Crystal, System, Theory, Remark, Result
aqueous reaction Si(OH)2(OSiH3)(CH2CH2CH2NH2) + H3PO4 → Si(OH)2(OP(O)(OH)2)(CH2CH2CH2NH2) + SiH3(OH), "purely implicit solvation in pure water, undissociated molecules at 1 M", ωB97M-V/SMD//B3LYP-D4, checked against only a few measurements, Gibbs free energy change for the reaction at 25 °C -47.0 kJ mol⁻¹; reaction electronic energy -62.2 kJ mol⁻¹
aqueous reaction H3PO4 + Zn(OH)(SH)(H2O)2 → Zn(OH)(OP(O)(OH)2)(H2O)2 + H2S, "purely implicit solvation in pure water, undissociated molecules at 1 M", DLPNO-CCSD(T)/CBS//B3LYP-D4 plus ωB97M-V/SMD solvation, checked against only a few measurements, Gibbs free energy change for the reaction at 25 °C -22.3 kJ mol⁻¹
solution-phase reaction HCl + HfF3(NH2) → NH3 + HfF3Cl (solvent: water), "purely implicit solvation in pure water, undissociated molecules at 1 M", DLPNO-CCSD(T)/CBS//B3LYP-D4 plus ωB97M-V/SMD solvation, checked against only a few measurements, Gibbs free energy change for the reaction at 25 °C -86.8 kJ mol⁻¹
solution-phase reaction HF + SiH2(OH)(SiH3) → SiHF(OH)(SiH3) + H2 (solvent: water), "purely implicit solvation in pure water, undissociated molecules at 1 M", r²SCAN-D4/SMD//B3LYP-D4, checked against only a few measurements; the continuum hydrates HF too weakly, Gibbs free energy change for the reaction at 25 °C -119.8 kJ mol⁻¹
solution-phase reaction HCl + AlCl2(SbH2)(H2O) → AlCl3(H2O) + SbH3 (solvent: water), "purely implicit solvation in pure water, undissociated molecules at 1 M", DLPNO-CCSD(T)/CBS//B3LYP-D4 plus ωB97M-V/SMD solvation, checked against only a few measurements, Gibbs free energy change for the reaction at 25 °C -108.3 kJ mol⁻¹
reaction of TiF3(OSi(OH)3) with H3PO4 in water to give TiF3(OP(O)(OH)2) and Si(OH)4, "purely implicit solvation in pure water, undissociated molecules at 1 M", r²SCAN-D4/SMD//B3LYP-D4, checked against only a few measurements, Gibbs free energy change for the reaction at 25 °C 9.2 kJ mol⁻¹
solution-phase reaction H2O2 + SiF2(OH)(GeH3) → H2O + SiF2(OH)(OGeH3) (solvent: water), "purely implicit solvation in pure water, undissociated molecules at 1 M", DLPNO-CCSD(T)/CBS//B3LYP-D4 plus ωB97M-V/SMD solvation, checked against only a few measurements, Gibbs free energy change for the reaction at 25 °C -481.4 kJ mol⁻¹
solution-phase reaction H2O2 + AlCl2(NH2)(H2O) → AlCl2(ONH2)(H2O) + H2O (solvent: water), "purely implicit solvation in pure water, undissociated molecules at 1 M", ωB97M-V/SMD//B3LYP-D4, checked against only a few measurements, Gibbs free energy change for the reaction at 25 °C -92.9 kJ mol⁻¹; reaction electronic energy -110.8 kJ mol⁻¹
solution-phase reaction SiF3(CH2Cl) + H2O → CH3Cl + SiF3(OH) (solvent: water), "purely implicit solvation in pure water, undissociated molecules at 1 M", LC-ωPBE-D3(BJ)/SMD//B3LYP-D4, checked against only a few measurements, Gibbs free energy change for the reaction at 25 °C -106.5 kJ mol⁻¹
solution-phase reaction H2O + Al(OH)2(PH2)(H2O) → PH3 + Al(OH)3(H2O) (solvent: water), "purely implicit solvation in pure water, undissociated molecules at 1 M", ωB97M-V/SMD//B3LYP-D4, checked against only a few measurements, Gibbs free energy change for the reaction at 25 °C -95.0 kJ mol⁻¹; reaction electronic energy -75.9 kJ mol⁻¹
the aqueous reaction SiH2(NH2)(SiH3) + H2O2 → SiH2(NH2)(OSiH3) + H2O, "undissociated molecules at 1 mol/L in pure water, no explicit solvent", ωB97M-V/C-PCM//B3LYP-D4, checked against only a few measurements, Gibbs free energy change for the reaction at 25 °C -536.7 kJ mol⁻¹
solution-phase reaction SiHF2(SiH3) + S(O)2(OH)(OOH) → H2SO4 + SiF2(OH)(SiH3) (solvent: water), "purely implicit solvation in pure water, undissociated molecules at 1 M", DLPNO-CCSD(T)/CBS//B3LYP-D4 plus ωB97M-V/SMD solvation, checked against only a few measurements, Gibbs free energy change for the reaction at 25 °C -486.5 kJ mol⁻¹
the aqueous reaction HF + Sn(OH)(CH3)2(OSn(OH)2(CH3)) → SnF(OH)(CH3)2 + Sn(OH)3(CH3), "undissociated molecules at 1 mol/L in pure water, no explicit solvent", DLPNO-CCSD(T)/CBS//B3LYP-D4 plus ωB97M-V/SMD solvation, checked against only a few measurements; the continuum hydrates HF too weakly, Gibbs free energy change for the reaction at 25 °C -41.8 kJ mol⁻¹
aqueous-phase reaction of Si(OCH3)(OSiH3)3 with H3PO4 to form Si(OCH3)(OSiH3)2(OP(O)(OH)2) and SiH3(OH), "purely implicit solvation in pure water, undissociated molecules at 1 M", PBE0-D3(BJ)/SMD//B3LYP-D4, checked against only a few measurements, Gibbs free energy change for the reaction at 25 °C 7.8 kJ mol⁻¹
the aqueous reaction H15FSi10 (SMILES F[SiH]1[SiH]2[SiH2][SiH]3[SiH2][SiH]([SiH2]2)[SiH2][SiH]1[SiH2]3) + NH2OH → H18FNOSi10 (SMILES NO[SiH](F)[SiH]1[SiH2][SiH]2[SiH2][SiH2][SiH2][SiH]([SiH2]2)[SiH2]1), "undissociated molecules at 1 mol/L in pure water, no explicit solvent", ωB97M-V/SMD//B3LYP-D4, checked against only a few measurements, Gibbs free energy change for the reaction at 25 °C -57.5 kJ mol⁻¹; reaction electronic energy -97.1 kJ mol⁻¹
solution-phase reaction Cl2 + SiH(OSiH3)3 → HCl + SiCl(OSiH3)3 (solvent: water), "purely implicit solvation in pure water, undissociated molecules at 1 M", DLPNO-CCSD(T)/CBS//B3LYP-D4 plus ωB97M-V/SMD solvation, checked against only a few measurements, Gibbs free energy change for the reaction at 25 °C -288.5 kJ mol⁻¹
the aqueous reaction HCl + Sn(OH)(OSnOH) → SnCl(OH) + Sn(OH)2, "undissociated molecules at 1 mol/L in pure water, no explicit solvent", LC-ωPBE-D3(BJ)/SMD//B3LYP-D4, checked against only a few measurements, Gibbs free energy change for the reaction at 25 °C -74.8 kJ mol⁻¹
aqueous-phase reaction between H2O and Si(OH)3(OSi(OSiH3)3) producing Si(OH)4 and Si(OH)(OSiH3)3, "purely implicit solvation in pure water, undissociated molecules at 1 M", PBE0-D3(BJ)/SMD//B3LYP-D4, checked against only a few measurements, Gibbs free energy change for the reaction at 25 °C 4.4 kJ mol⁻¹
the aqueous reaction H2O2 + Ti(OH)3(OTiF2(OH)) → TiF2(OH)(OOH) + Ti(OH)4, "undissociated molecules at 1 mol/L in pure water, no explicit solvent", LC-ωPBE-D3(BJ)/SMD//B3LYP-D4, checked against only a few measurements, Gibbs free energy change for the reaction at 25 °C 14.5 kJ mol⁻¹
solution-phase reaction HOCl + GeH(SiH3)3 → HCl + GeH(SiH3)2(OSiH3) (solvent: water), "purely implicit solvation in pure water, undissociated molecules at 1 M", ωB97M-V/C-PCM//B3LYP-D4, checked against only a few measurements, Gibbs free energy change for the reaction at 25 °C -327.4 kJ mol⁻¹
aqueous process that converts HCl + Al(OH)2(NHAlF2(H2O))(H2O) to Al(OH)2(NH2)(H2O) + AlF2Cl(H2O), "purely implicit solvation in pure water, undissociated molecules at 1 M", r²SCAN-D4/SMD//B3LYP-D4, checked against only a few measurements, Gibbs free energy change for the reaction at 25 °C -58.2 kJ mol⁻¹